r2SCAN+SOC gives the (11$\bar{2}$0) face of Rb$_2$NaIrCl$_6$ [P$\bar{3}$m1] (10.5 Å thin film) a γ$_{surf}$ of 0.18 J m⁻².
r2SCAN+SOC gives the (001) face of Mg$_3$MoN$_3$ [Cmcm] (11.1 Å thin film) (remark: doubtful: it includes the strain energy of another functional's geometry) a γ$_{surf}$ of 1.03 J m⁻².
HSE12s gives the (110) surface of pyrite-type PbO2 [Pa-3] (5.7 Å film) (remark: doubtful: it includes the strain energy of another functional's geometry) a γ$_{surf}$ of 1.21 J m⁻².
BEEF-vdW predicts that the (100) face of La$_2$NBi [P4/nmm] (7.2 Å thin film) (remark: doubtful: it includes the strain energy of another functional's geometry) has a γ$_{surf}$ of 0.87 J m⁻².
DFT (r2SCAN) gives the (100) face of TlHfS$_2$Cl [P2$_1$/m] (16.0 Å thin film) a γ$_{surf}$ of 0.17 J m⁻².
DFT (PBEsol) predicts that the (100) face of SmRu$_2$Ge$_2$ [I4/mmm] (4.2 Å thin film) (remark: doubtful) has a γ$_{surf}$ of 1.82 J m⁻².
r2SCAN+rVV10 predicts that the (010) face of Ag$_2$GeSSe$_2$ [Cmc2$_1$] (10.7 Å thin film) has a γ$_{surf}$ of 0.35 J m⁻².
DFT (r2SCAN) predicts that the (11$\bar{2}$0) face of rhombohedral KO$_3$I (9.2 Å thin film) has a γ$_{surf}$ of 0.22 J m⁻².
DFT (PBEsol) predicts that the (100) face of ordered Ga$_{0.6}$Al$_{0.4}$Sb [C2] (19.4 Å thin film) has a γ$_{surf}$ of 0.73 J m⁻².
DFT (PBEsol) predicts that the (010) face of AgCdInS$_3$ [Cm] (6.1 Å thin film) has a γ$_{surf}$ of 0.44 J m⁻².
DFT (PBEsol) predicts that the (010) face of ordered Mg$_{0.5}$Hg$_{0.5}$S [Pna2$_1$] (4.1 Å thin film) has a γ$_{surf}$ of 0.34 J m⁻².
DFT (PBEsol) predicts that the (001) face of VPd [P4/nmm] (11.9 Å thin film) has a γ$_{surf}$ of 1.90 J m⁻².
DFT (r2SCAN) gives the (010) surface of Pd2Ni3GeSi3 [Amm2] (10.7 Å film) (remark: doubtful: it includes the strain energy of another functional's geometry) a γ$_{surf}$ of 1.41 J m⁻².
DFT (PBEsol) predicts that the (11-20) surface of Fe5Ge [P-3m1] (4.0 Å film) has a γ$_{surf}$ of 2.39 J m⁻².
PET-OMat-S (machine-learned potential) predicts that the (10$\bar{1}$0) face of Pt$_2$Te [P6$_3$/mmc] (13.5 Å thin film) has a γ$_{surf}$ of 1.18 J m⁻².
rev-vdW-DF2 predicts that the (11-20) surface of AuInBi [P63mc] (6.7 Å film) (remark: doubtful: it includes the strain energy of another functional's geometry) has a γ$_{surf}$ of 0.56 J m⁻².
PET-OMat-S (machine-learned potential) predicts that the (110) face of FeCoZn [I4mm] (10.1 Å thin film) has a γ$_{surf}$ of 1.72 J m⁻².
BEEF-vdW predicts that the (100) face of InAl$_2$P$_2$As [I$\bar{4}$m2] (6.0 Å thin film) (remark: doubtful: it includes the strain energy of another functional's geometry) has a γ$_{surf}$ of 0.85 J m⁻².
HISS gives the (010) face of Hf$_2$N$_2$Se [Immm] (12.3 Å thin film) (remark: doubtful: it includes the strain energy of another functional's geometry) a γ$_{surf}$ of 1.09 J m⁻².
sX-LDA gives the (11$\bar{2}$0) face of NaLuSe$_2$ [R$\bar{3}$m] (6.0 Å thin film) (remark: doubtful: it includes the strain energy of another functional's geometry) a γ$_{surf}$ of 0.97 J m⁻².
HISS predicts that the (100) face of Cs$_2$TeCl$_4$Br$_2$ [I4/mmm] (7.5 Å thin film) (remark: doubtful: it includes the strain energy of another functional's geometry) has a γ$_{surf}$ of 0.07 J m⁻².
DFT (PBEsol) predicts that the (100) face of Ni$_3$In [I4/mmm] (7.5 Å thin film) has a γ$_{surf}$ of 1.89 J m⁻².
DFT (PBEsol) gives the (001) face of TiNb$_5$Mo$_6$ [Immm] (6.8 Å thin film) a γ$_{surf}$ of 2.86 J m⁻².
rev-vdW-DF2 predicts that the (11$\bar{2}$0) face of Ca$_2$AsI [R$\bar{3}$m] (10.8 Å thin film) (remark: doubtful: it includes the strain energy of another functional's geometry) has a γ$_{surf}$ of 0.80 J m⁻².